Calculations on interstitial H in amorphous In-Zn oxide (In:Zn = 1:3) (153-atom sample no. 4, Fermi level at the conduction band minimum, against ½H2) with HISS (remark: a learned potential made the glass; not checked against measurements) yield a formation energy at the most stable site (charge +1) of -0.66 eV and a formation energy at the most stable site (charge -1, counting only the hydride at -1) of 0.62 eV.

Calculations on V_O defect in amorphous In-Zn oxide, In/Zn = 1/5 (sample #5 (150 atoms), Fermi level at the CBM, relative to ½O₂) with r²SCAN (remark: a learned potential made the glass; not checked against measurements) yield a formation energy at the most stable site (charge +2) of 1.88 eV and a formation energy at the most stable site (charge 0) of 2.50 eV.

With r²SCAN, we obtain for V_O defect in amorphous In-Zn oxide, In/Zn = 1/2 (sample #3 (156 atoms), Fermi level at the CBM, relative to ½O₂) (remark: a learned potential made the glass; not checked against measurements) a formation energy at the most stable site (charge +2) of 1.32 eV and a formation energy at the most stable site (charge 0) of 2.40 eV.

With DD-PBE0, we obtain for H interstitial in 1:1:2 (In:Ga:Zn) amorphous In-Ga-Zn oxide (sample #1 (162 atoms), Fermi level at the CBM, relative to ½H₂) (remark: a learned potential made the glass; not checked against measurements; includes a lasting rearrangement of the glass) a formation energy at the most stable site (charge -1, as a hydroxyl beside two trapped electrons) of -0.46 eV.

Calculations on H interstitial in 2:3:1 (In:Ga:Zn) amorphous In-Ga-Zn oxide (sample #5 (174 atoms), Fermi level at the CBM, relative to ½H₂) with HISS (remark: a learned potential made the glass; not checked against measurements) yield a formation energy at the most stable site (charge +1) of -0.67 eV and a formation energy at the most stable site (charge -1, counting only the hydride at -1) of 0.21 eV.

With r²SCAN, we obtain for H interstitial in 4:1:1 (In:Ga:Zn) amorphous In-Ga-Zn oxide (sample #5 (174 atoms), Fermi level at the CBM, relative to ½H₂) (remark: a learned potential made the glass; not checked against measurements; the trap may ionise in a larger cell; includes a lasting rearrangement of the glass) a formation energy at the most stable site (charge -1, as a hydroxyl beside two trapped electrons) of 0.49 eV.

With HSE, we obtain for an O vacancy in amorphous InGaZnO4 (cooled at 3 K/ps) (168-atom sample no. 2, Fermi level at the conduction band minimum, against ½O2) (remark: a learned potential made the glass; not checked against measurements) a formation energy at the most stable site (charge +2) of 2.28 eV and a formation energy at the most stable site (charge 0) of 2.79 eV.

Calculations on H interstitial in 1:3:6 (In:Ga:Zn) amorphous In-Ga-Zn oxide (sample #3 (154 atoms), Fermi level at the CBM, relative to ½H₂) with DD-PBE0 (remark: a learned potential made the glass; not checked against measurements) yield a formation energy at the most stable site (charge +1) of -0.27 eV, a formation energy at the most stable site (charge -1, counting only the hydride at -1) of -0.06 eV and a formation energy at the most stable site (charge -1, as a hydroxyl beside two trapped electrons) of 0.06 eV.

With r²SCAN, we obtain for H interstitial in 5:1:3 (In:Ga:Zn) amorphous In-Ga-Zn oxide (sample #5 (168 atoms), Fermi level at the CBM, relative to ½H₂) (remark: a learned potential made the glass; not checked against measurements) a formation energy at the most stable site (charge +1) of -1.80 eV and a formation energy at the most stable site (charge -1, counting only the hydride at -1) of 1.18 eV.

Calculations on V_O defect in amorphous In-Ga oxide, In/Ga = 2/1 (sample #6 (180 atoms), Fermi level at the CBM, relative to ½O₂) with HISS (remark: a learned potential made the glass; not checked against measurements; corrected for the glass's own relaxation) yield a formation energy at the most stable site (charge +2) of 2.24 eV.

With DD-PBE0, we obtain for oxygen vacancy in amorphous indium–gallium–zinc oxide (In:Ga:Zn atomic ratio 2:1:3) (mean over samples, Fermi level at the conduction band minimum, against ½O₂) (remark: a learned potential made the glass; not checked against measurements) a formation energy at the most stable site (charge +2) of 2.27 eV and a formation energy at the most stable site (charge 0) of 2.51 eV.

Calculations on O-site vacancy in the amorphous phase of Ga₂O₃ (sample #8 (180 atoms), Fermi level at the CBM, relative to ½O₂) with HISS (remark: a learned potential made the glass; not checked against measurements) yield a formation energy at the most stable site (charge +2) of 5.41 eV and a formation energy at the most stable site (charge 0) of 3.29 eV.

With r²SCAN, we obtain for H interstitial in amorphous In-Ga-O (In:Ga = 1:1) (sample #2 (180 atoms), Fermi level at the CBM, relative to ½H₂) (remark: a learned potential made the glass; not checked against measurements; the trap may ionise in a larger cell; includes a lasting rearrangement of the glass) a formation energy at the most stable site (charge -1, as a hydroxyl beside two trapped electrons) of 0.78 eV.

With DD-PBE0, we obtain for an O vacancy in amorphous Ga-Zn oxide (Ga:Zn = 1:1) (162-atom sample no. 7, Fermi level at the conduction band minimum, against ½O2) (remark: a learned potential made the glass; not checked against measurements) a formation energy at the most stable site (charge +2) of 4.36 eV and a formation energy at the most stable site (charge 0) of 3.16 eV.

With HSE06 (relaxed in HSE06), we obtain for H interstitial in 3:2:1 (In:Ga:Zn) amorphous In-Ga-Zn oxide (sample #5 (174 atoms), Fermi level at the CBM, relative to ½H₂) (remark: a learned potential made the glass; not checked against measurements; includes a lasting rearrangement of the glass) a formation energy at the most stable site (charge -1, as a hydroxyl beside two trapped electrons) of 0.11 eV.

With HSE, we obtain for H interstitial in 1:1:4 (In:Ga:Zn) amorphous In-Ga-Zn oxide (sample #3 (156 atoms), Fermi level at the CBM, relative to ½H₂) (remark: a learned potential made the glass; not checked against measurements) a formation energy at the most stable site (charge +1) of -0.93 eV, a formation energy at the most stable site (charge -1, counting only the hydride at -1) of 0.66 eV and a formation energy at the most stable site (charge -1, as a hydroxyl beside two trapped electrons) of 0.50 eV.